Pb4S2SeTe in C2/m
functional: DFT-r2SCAN
a-axis length: 14.45 Å
unit cell dimension b: 4.360 Å
c lattice constant: 7.543 Å
crystallographic density Dx: 7.798 g cm⁻³
average nearest-neighbour interatomic distance: 3.042 Å
conventional unit-cell parameter β: 99.93 °

PbClBr in No. 62, point defect Sn_{Pb}, sublattice concentration 1/8
functional: DFT-HSE06
a-axis length: 7.921 Å
unit cell dimension b: 4.597 Å
c lattice constant: 9.574 Å
mean distance between the dopant and its 9 nearest neighbours: 3.276 Å
relative change in volume per atom: 0.573 %

AlCr2VB4 in No. 47, point defect Zr_{V}, sublattice concentration 1/4
functional: DFT-r2SCAN
a-axis length: 2.962 Å
unit cell dimension b: 2.996 Å
c lattice constant: 8.108 Å
mean distance between the dopant and its 12 nearest neighbours: 2.365 Å
relative change in volume per atom: 3.243 %

PbSrBa2Se4 in No. 10
functional: DFT-r2SCAN
a-axis length: 7.870 Å
unit cell dimension b: 4.555 Å
c lattice constant: 7.897 Å